First-principles data

[r²SCAN] Zn2Ga7Al2 (C2/m, #12): absorption of a small sphere in water (400 to 700 nm) = 3.8 μm²/μm³, absorption of a small sphere in water (700 to 1350 nm) = 1.2 μm²/μm³
[r²SCAN] Sc2PtB6 (Pbam, #55): absorption of a small sphere in water (400 to 700 nm) = 14 μm²/μm³, absorption of a small sphere in water (700 to 1350 nm) = 8.0 μm²/μm³
[r²SCAN] zirconium monophosphide (Fm-3m, #225): absorption of a small sphere in water (400 to 700 nm) = 21 μm²/μm³, absorption of a small sphere in water (700 to 1350 nm) = 8.4 μm²/μm³
[r²SCAN] Ba2CuIn4Ga3 (P-4m2, #115): absorption of a small sphere in water (400 to 700 nm) = 13 μm²/μm³, absorption of a small sphere in water (700 to 1350 nm) = 5.5 μm²/μm³
[r²SCAN] Sc3Zn3O (Fd-3m, #227): absorption of a small sphere in water (400 to 700 nm) = 20 μm²/μm³, absorption of a small sphere in water (700 to 1350 nm) = 4.6 μm²/μm³
[r²SCAN] Hf3ZrNi2 (Cmcm): absorption of a small sphere in water (400 to 700 nm) = 17 μm²/μm³, absorption of a small sphere in water (700 to 1350 nm) = 3.7 μm²/μm³
[r²SCAN] Y6RhP2S3 (C2/m, #12): absorption of a small sphere in water (400 to 700 nm) = 17 μm²/μm³, absorption of a small sphere in water (700 to 1350 nm) = 14 μm²/μm³
[r²SCAN] SmPdSb (P63/mmc, #194): absorption of a small sphere in water (400 to 700 nm) = 15 μm²/μm³, absorption of a small sphere in water (700 to 1350 nm) = 3.3 μm²/μm³